First-principles data

[transition-state theory on RPBE with PBEsol's prefactor] single Mo adatom on one pseudomorphic layer of Co grown on Cu(111) (remark: not checked against measurements; the added element's arrangement is assumed): k_hop per path along the easiest direction (T = 25 °C) = 7.7e+06 s⁻¹, k_hop per path along the easiest direction (T = 100 °C) = 1.1e+08 s⁻¹, k_hop per path along the easiest direction (T = 250 °C) = 2.1e+09 s⁻¹, k_hop per path along the easiest direction (T = 400 °C) = 1.1e+10 s⁻¹
[r2SCAN on r2SCAN+rVV10 geometries] substitutional aluminum at the Hf site in the 180° polarization domain wall lying on (010) in Pca2_1 Hf0.5Zr0.5O2, sign change of the tetragonal order parameter at a locally Pbca wall, polar sheets in register, layer-by-layer cation order along c, charge -1 defect at (x, y, z) = (0, 0, 0) of the nonpolar parent cell, one every 53 Å² of wall, O crosses the metal plane during wall migration (remark: not checked against measurements; uncorrected for its images' field, which can attract the wall): activation energy for the domain wall to step through the defect (easier direction) = 0.619 eV, Eb (wall step through the defect, harder direction) = 0.874 eV, overall activation energy for the domain wall to cross the defect, easier direction = 1.037 eV, overall energy barrier for the domain wall to pass the defect, harder direction = 1.045 eV
[PBEsol at r2SCAN's lattice] β-trisilicon tetranitride, C–P complex (C_Si–P_Si), charge +1, Cs symmetry, local vibrational mode: the 2nd highest of 5: harmonic wavenumber = 1214 cm^-1
[HISS] oxygen vacancy near the HfO2/Si(001) interface, 3.8 Å into the amorphous HfO2 film, measured from interface 1 (top (001) surface of Si in contact with HfO2), site with 4-fold coordination to Hf (remark: one site in one model; shallow levels aren't counted; a lower structure may be missing): single stable charge state over the full range of EF in the Si gap = 2 e
[harmonic transition-state theory on rev-vdW-DF2] SiCl3N(CH3)2(a) → SiCl2N(CH3)2(a) + Cl(a) on NiSi(111)-Ni/Si (remark: this method missed its lab check on barriers; the saddle is mainly another motion than the bond's breaking): log10 of the forward rate constant in s⁻¹ at 200 °C = 9.3, log10 of the forward rate constant in s⁻¹ at 300 °C = 9.8, log10 of the forward rate constant in s⁻¹ at 400 °C = 10.2, log10 kb (s⁻¹ per site, unit coverages) at 300 °C = -5.6, log10 γ at 300 °C, γ = reaction probability per gas-surface collision = -3.0
[HSE06 on r2SCAN geometries] amorphous In-Ga-Zn oxide (In:Ga:Zn = 2:1:1), O atom (bonded to 1 In, 1 Ga and 1 Zn; 3.92 Å from the defect) at interstitial H (charge +1; as a hydroxyl; nearest metals Zn at 2.5 Å, In at 2.5 Å, In at 2.6 Å, Ga at 2.7 Å and In at 3.1 Å) (remark: such values missed their lab check; a learned potential made the glass): ¹⁷O quadrupolar coupling constant C_Q = 6.03 MHz
[ωB97M-V without VV10//ωB97X-D3(BJ)] gaseous InMe(SH), name: methyl(sulfanyl)indium (remark: not checked against measurements): static isotropic electronic polarizability α_iso = 12.6 Å3
[HSE06 (partly with r2SCAN force constants) + T-matrix and Boltzmann transport] corundum-type gallium sesquioxide, Fe substitutional on Ga, RTA at 300 K, 1×10^20 uncharged defects per cm³, each with 5 unpaired electrons (remark: the same calculation in r2SCAN missed its lab check; leaves out scattering by the defect's spin or reorientation): vibrational frequency below which modes carry 50% of the phonon heat flux = 2.6 THz, phonon mean free path Λ corresponding to a normalized cumulative thermal conductivity of 50% = 60 nm
[RPBE//rev-vdW-DF2] decomposition of surface-bound RuH2(PF3)4 to RuH2(PF3)3* and PF3* on Ru/Si-terminated CsCl-type RuSi (110) (remark: this method puts whole depositions too far uphill): ΔE_rxn (species adsorbed separately) = -2.24 eV
[transition-state theory on HSE06-D3(BJ)//r2SCAN+rVV10] clean Si(001)-2×1, with one P atom in the nearest like top site that isn't bonded to the site, reaction SiH4(g) → SiH3* + H* (dissociative adsorption) at the two atoms of one dimer (bare Si and bare Si), 2.36 nm² cell (remark: r2SCAN+rVV10 missed its lab check on barriers): log10 of the reaction rate per free site in s⁻¹ from the gas at 1 Torr and 400 °C = 4.0, log10 of the reaction rate per free site in s⁻¹ from the gas at 1 Torr and 600 °C = 3.8, log10 of the reaction rate per free site in s⁻¹ from the gas at 1 Torr and 800 °C = 3.7, log10 of the reaction rate per free site in s⁻¹ from the gas at 1 Torr and 1000 °C = 3.7, log10 of the rate constant in s⁻¹ from the adsorbed state at 400 °C = 10.3, log10 of the rate constant in s⁻¹ from the adsorbed state at 600 °C = 10.7
[HSE06 hybrid DFT] O-vacancy defect near the interface of an amorphous SiO2 film on amorphous InGaZnO4, interface 1, depth 2.2 Å into a-InGaZnO4, CN(Ga) = 1, CN(In) = 1, CN(Zn) = 1 (remark: one site in one model; one charge is only metastable; the glass itself may hold the carrier; a lower structure may be missing; this method missed its lab check; includes rebonding): energy of the vertical +1 → +2 charge transition level measured from the valence band edge of amorphous InGaZnO4 = 0.54 eV, lattice relaxation energy following the vertical +1 → +2 transition = 2.73 eV, configuration-coordinate difference ΔQ between the +2 and +1 charge states = 14.7 amu^½ Å
[r2SCAN + Boltzmann transport with a constant mean free path] LuRu2Si2 [I4/mmm], r2SCAN-optimized geometry (remark: this method missed its lab check): ordinary low-field Hall coefficient RH for B ∥ a at 295 K (negative for electrons) = 1.86 ×10⁻¹⁰ m³/C, low-field ordinary RH (295 K, H ∥ c) = 0.985 ×10⁻¹⁰ m³/C, direction-averaged initial slope dρ_H/dB of the ordinary Hall resistivity at 295 K (negative if electron-like) = 1.57 ×10⁻¹⁰ m³/C
[RPBE//rev-vdW-DF2] NO overlayer on Ni(111), A = 0.85 nm² (remark: not checked against measurements): average chemisorption or physisorption energy per adsorbate at 14.2 per nm², negative if bound = -1.31 eV, average chemisorption or physisorption energy per adsorbate at 15.3 per nm², negative if bound = -1.14 eV
[RPBE//rev-vdW-DF2] reaction Cu(hfac)(vtms)* → Cu(vtms)* + hfac* on Al-terminated θ-CuAl2(001) precovered with 15.9 Al per nm², 1.83 nm² cell, hfac: hexafluoroacetylacetonate, vtms: vinyltrimethylsilane, SiC5H12 (remark: the surface itself rearranges; a bond is so stretched that an adsorbate may be little more than its pieces; an adsorbed state may be short-lived; it may split as it lands; the saddle has no imaginary mode on a rigid slab; the top lies below the separated reactants or products): reaction barrier measured from the adsorbed reactant = -0.04 eV
[r2SCAN ΔSCF on r2SCAN+rVV10 geometries] low-cristobalite SiO2 (101) facet terminated by single silanols at 4.9/nm², O atom (in C4H11O3Si; bonded to H and Si; accepting an H bond from O) of the adsorbed product of the step O-Si(OEt)3* + H2O → O-Si(OH)(OEt)2* + EtOH (earlier: Si(OEt)4 binds at O-H and loses OEt as EtOH), surface coverage 0.61 nm⁻² (remark: not checked against measurements; the product may have lower forms): O 1s binding energy shift relative to O bonded to 2 H in gas-phase H2O = -1.05 eV, O 1s CLS in the initial-state approximation, relative to O bonded to 2 H in an isolated H2O molecule = 0.99 eV, core-hole screening part of the O 1s CLS relative to O coordinated to 2 H in an isolated H2O molecule = -2.04 eV
[transition-state theory on r2SCAN+rVV10 (no better than guessing on published processes)] clean TiN(100) versus NH2/NH-terminated amorphous Si3N4 (4.3 and 4.3 nm⁻², respectively), initial uptake of RuO4 after the inhibitor isopropanol (100 Pa; a full layer wherever it stays), partial pressure of the precursor: 10 Pa (remark: this method missed its lab check on sticking probabilities; first steps on ideal surfaces, not a film's selectivity; one patch of a glass that a learned potential made; the limits are for a further step that takes 1 s or no time; the slab has a lower form; this approach missed its lab check on selectivity; uptake on Si3N4 is rough; uptake on TiN(100) is rough): lower limit of lg(r_TiN(100)/r_Si3N4) at 150 °C = 7.5, lower limit of lg(r_TiN(100)/r_Si3N4) at 250 °C = 6.9, lower limit of lg(r_TiN(100)/r_Si3N4) at 350 °C = 6.4, upper limit of the base-10 logarithm of the uptake rate on TiN(100) relative to Si3N4 at 150 °C = 10.4, upper limit of the base-10 logarithm of the uptake rate on TiN(100) relative to Si3N4 at 250 °C = 9.2, upper limit of the base-10 logarithm of the uptake rate on TiN(100) relative to Si3N4 at 350 °C = 8.4
[LDA on r2SCAN geometries] CdTe [F-43m], slip by 1/2[1-10] on (111), in the glide set (remark: not checked against measurements): γ_usf, relaxed parallel as well as perpendicular to the slip plane = 600 mJ/m²
[RPBE on rescaled PBEsol geometries] cobalt metal [Fm-3m], freestanding (111) thin film (t = 1.4 nm), thickness of 7 atomic planes (remark: this method missed its lab check on elements' work functions): WF = 4.82 eV
[r2SCAN meta-GGA] m-hafnium(IV) oxide, Ir substitutional on Hf, spin state with total moment 0 μB for defect charge -1 and 1 μB for defect charge -2 (remark: one charge is never the lowest (negative U)): configuration-coordinate difference ΔQ between the q = -1 and q = -2 equilibrium geometries = 15.57 amu^½ Å, max. atomic displacement, -1/-2 = 1.04 Å
[B2GP-PLYP-D3(BJ)//ωB97X-D3(BJ)] e + ReO(OH) → OH + ReO+ + 2e (dissociative ionization, gas phase) (remark: not checked against measurements; a ground state's spin is unsure): thermochemical threshold Eth(0 K) = 13.84 eV
[RPBE + transition-state theory with r2SCAN vibrations] surface monovacancy on fcc Al(111), surface reconstruction not considered (remark: the same calculation in r2SCAN missed its lab check on pure metals' adatoms): log10[D_defect (cm²/s)] at T = 300 °C = -6.3, log₁₀(δD_s / cm³ s⁻¹) at 100 °C = -23.3, log₁₀(δD_s / cm³ s⁻¹) at 300 °C = -18.5, log₁₀(δD_s / cm³ s⁻¹) at 400 °C = -17.1
[r2SCAN-D4//ωB97X-D3(BJ)] reactant-complex minimum on the gas-phase potential energy surface for MoF6 + cyclo[NHSiH2NHSiH2] → Mo(NHSiH2NHSiH2F)F5, singlet; second reactant: a molecular model of a silazane ring of two Si; surface modeled: silicon nitride (remark: not checked against measurements; a structure keeps a stray imaginary mode): enthalpy minus the summed enthalpies of the isolated reactants, all at 298 K = -32.8 kJ/mol
[PBE0-D3(BJ)//ωB97X-D3(BJ)] formation of the B(OH)⁺/F⁻ ion pair in electron collisions with free BF(OH) molecules (remark: not checked against measurements): thermochemical threshold Eth(0 K) = 11.51 eV
[one-shot HSE06 on r2SCAN+rVV10 orbitals and geometries] free-standing (-111) slab of monoclinic (P21/c) HfO2 with 6 cation layers, unpassivated, 44 Å² cell containing 2 Nd_Hf and 1 oxygen vacancy, dopants in the first cation layer at the surface (remark: the same calculation in r2SCAN+rVV10 missed its lab check): segregation energy from the film's middle (negative if favorable) = -1.425 eV per Nd